{"formula": "orthorhombic silica", "sg": "Ima2", "case": "neutral point defect v_O (site 3 of 3), O-rich limit, 36-atom supercell", "xc": "GGA-PBE", "remark": "doubtful: it includes the strain energy of another functional's geometry", "formation enthalpy [eV]": 4.95}
{"formula": "B2 IrAl", "sg": "Pm-3m", "case": "neutral Al-on-Ir antisite, 32-atom cell, Al-rich", "xc": "GGA-PBEsol", "formation enthalpy [eV]": 0.23}
{"formula": "trigonal InGaBP3", "sg": "P3m1", "case": "neutral point defect v_B, 24-atom cell, chemical potentials of the pure elements", "xc": "MACE-MPA-0 (machine-learned potential)", "formation enthalpy [eV]": -0.09}
{"formula": "Sn2GeSi", "sg": "P-4m2", "case": "neutral Si-on-Ge antisite, 32-atom cell, from the pure elements", "xc": "GGA-PBEsol", "formation enthalpy [eV]": 0.22}
{"formula": "Mg3Sb2", "sg": "P-3m1", "case": "neutral Cu interstitial, 30-atom cell, Sb-rich", "xc": "GGA-PBE", "formation enthalpy [eV]": 0.77}
{"formula": "orthorhombic Si2CGe", "sg": "Pmm2", "case": "neutral point defect v_Si (next to 2 C), 32-atom cell, chemical potentials of the pure elements", "xc": "rev-vdW-DF2", "remark": "doubtful: it includes the strain energy of another functional's geometry", "formation enthalpy [eV]": 1.24}
{"formula": "ScNi2", "sg": "Fd-3m", "case": "neutral Sc vacancy, 24-atom cell, Ni-rich", "xc": "DFT-LDA", "remark": "doubtful: it includes the strain energy of another functional's geometry", "formation enthalpy [eV]": 0.75}
{"formula": "trigonal Pd6GeSi2", "sg": "P31m", "case": "neutral point defect v_Si, 27-atom cell, chemical potentials of the pure elements", "xc": "GGA-PBEsol", "formation enthalpy [eV]": 2.20}